Computed values

We ran transition-state theory on HSE06-D3(BJ)//r2SCAN+rVV10 on the reaction O-H* + HfCl4 → O-HfCl3* + HCl at a full inhibitor layer of acetic acid (bound by AcOH + OH* → C2H3O2* + H2O; 6.7 per nm²), less one molecule per cell, on a-HfO2 (6.7 OH/nm²) (lateral cell area 1.19 nm², under 10 Pa of gas) (remark: not checked against measurements; from a constrained structure, not a true saddle; one patch of a glass that a learned potential made; with estimated vibrations) and found that its activation energy for reaction out of the adsorbed state from the Arrhenius equation at 250 °C is 1.77 eV, its log10(k/s⁻¹) from the adsorbed state at 250 °C is -3.9 and its decadic logarithm of the reaction probability per incident molecule at 250 °C is -5.0.